| Formula | Symmetry | Theory | Result | measured |
|---|---|---|---|---|
| orthorhombic Ba₃Hf₄O₁₁ | Cmmm, orthorhombic | PBE | crystallographic density D_x 8.19 g/cc; energy relative to competing phases 34 meV/atom; E_coh 6.96 eV atom⁻¹ | - |
| zinc blende magnesium monosulfide | - | r2SCANh | magnetization M 0.0 μB per atom | - |
| MnCo2P2 | I4/mmm | r2SCAN | volume 12 A^3/atom | - |
| orthorhombic Li₄SmPb₂ | Imma, orthorhombic | r2SCAN | crystallographic density D_x 6.21 g/cc; energy relative to competing phases 100 meV/atom; N(E_F) 0.23 per eV per atom | - |
| monoclinic Ga₂Al₄O₉ | C2/m, monoclinic | r2SCAN | crystallographic density D_x 4.48 g/cc; energy relative to competing phases 9 meV/atom; E_coh 5.93 eV atom⁻¹ | - |
| hexagonal Au₂InBi | P6̄m2, hexagonal | r2SCAN | E_f -0.1 eV atom⁻¹ | - |
| CsPbF3 | R3c | r2SCAN | ε_elec from r2SCAN 2.83 | - |
| RbIO4 | I41/a | r2SCAN | crystallographic density D_x 4.02 g/cc; energy relative to competing phases 93 meV/atom; E_coh 2.98 eV atom⁻¹ | density 3.918 g/cm³ (tetragonal, given as specific gravity) |